DFT results

Compound  Space group  Functional  Result
GeSbCl  P2/m  r2SCAN+rVV10  occupied Sb 5p band center relative to the valence band maximum -2.12 eV; number of 3p electrons per chlorine atom in filled states 5.4; occupied Cl 3p band center relative to the valence band maximum -3.32 eV
Sr3PbTe4  Pmmm  r2SCAN+rVV10  occupied Te 5p band center relative to the valence band maximum -1.30 eV
RbGe2Br5  Cmcm  r2SCAN+rVV10  occupied Br 4p band center relative to the valence band maximum -2.57 eV
RbLaHgCl6  P-31c  r2SCAN+rVV10  occupied Hg 5d band center relative to the valence band maximum -4.82 eV; number of 3p electrons per chlorine atom in filled states 5.5; occupied Cl 3p band center relative to the valence band maximum -1.20 eV
RbInGa2Cl8  P-3  r2SCAN+rVV10  occupied Ga 4s band center relative to the valence band maximum -8.65 eV; number of 4p electrons per gallium atom in filled states 1.5; number of 3p electrons per chlorine atom in filled states 5.4; occupied Cl 3p band center relative to the valence band maximum -2.43 eV
Cs4SnGeS6  Cm  r2SCAN+rVV10  occupied Ge 4s band center relative to the valence band maximum -9.39 eV; number of 4p electrons per germanium atom in filled states 2.2; number of 3p electrons per sulfur atom in filled states 4.9; occupied S 3p band center relative to the valence band maximum -1.27 eV
GeIr2Se5  P2/m  r2SCAN+rVV10  occupied Se 4p band center relative to the valence band maximum -3.64 eV
Fr3InSb2  Ibam  r2SCAN+rVV10  occupied Sb 5p band center relative to the valence band maximum -1.07 eV
MgSbS2Cl  C2/m  r2SCAN+rVV10  occupied Cl 3p band center relative to the valence band maximum -2.42 eV
RbTlS  Pnma  r2SCAN+rVV10  occupied S 3p band center relative to the valence band maximum -1.58 eV
RbBiMgSe3  P21/m  r2SCAN+rVV10  occupied Se 4p band center relative to the valence band maximum -1.61 eV
K2GeI2Cl2  I4/mmm  r2SCAN+rVV10  occupied I 5p band center relative to the valence band maximum -1.98 eV; number of 3p electrons per chlorine atom in filled states 5.5; occupied Cl 3p band center relative to the valence band maximum -3.90 eV
LuSeBr  Pmmn  r2SCAN+rVV10  occupied Br 4p band center relative to the valence band maximum -2.45 eV
C18H15AlCl3P  P-1  r2SCAN+rVV10  occupied Cl 3p band center relative to the valence band maximum -1.89 eV
In4Te3  Pnnm  r2SCAN+rVV10  occupied Te 5p band center relative to the valence band maximum -2.80 eV
chalcopyrite ZnSnP2  I-42d  DFT (r2SCAN)  occupied P 3p band center relative to the valence band maximum -2.92 eV
RbNa8Ga3P6  Pnma  DFT (r2SCAN)  occupied P 3p band center relative to the valence band maximum -1.65 eV
RbUI2Br8  P-1  r2SCAN+rVV10  occupied I 5p band center relative to the valence band maximum -1.41 eV; number of 4p electrons per bromine atom in filled states 5.2; occupied Br 4p band center relative to the valence band maximum -1.95 eV
CsPbGaTe3  Cmcm  r2SCAN+rVV10  occupied Ga 4s band center relative to the valence band maximum -6.82 eV; number of 4p electrons per gallium atom in filled states 1.9; number of 5s electrons per tellurium atom in filled states 1.7; occupied Te 5s band center relative to the valence band maximum -10.71 eV; number of 5p electrons per tellurium atom in filled states 4.5; occupied Te 5p band center relative to the valence band maximum -2.04 eV
C10H24Cl2GeP2  C2/c  r2SCAN+rVV10  occupied H 1s band center relative to the valence band maximum -5.36 eV; number of 3p electrons per chlorine atom in filled states 5.6; occupied Cl 3p band center relative to the valence band maximum -1.41 eV
KMgInCl4  P21/m  r2SCAN+rVV10  occupied Cl 3p band center relative to the valence band maximum -2.22 eV
Cs3BiCl6  C2/c  r2SCAN+rVV10  occupied Cl 3p band center relative to the valence band maximum -1.53 eV
SrYCuSe2S  Cmcm  DFT (r2SCAN)  occupied S 3p band center relative to the valence band maximum -3.44 eV
Rb2PbSbH  P21/m  r2SCAN+rVV10  occupied Sb 5s band center relative to the valence band maximum -8.32 eV; number of 5p electrons per antimony atom in filled states 3.8; occupied Sb 5p band center relative to the valence band maximum -1.56 eV; number of 1s electrons per hydrogen atom in filled states 1.6; occupied H 1s band center relative to the valence band maximum -1.54 eV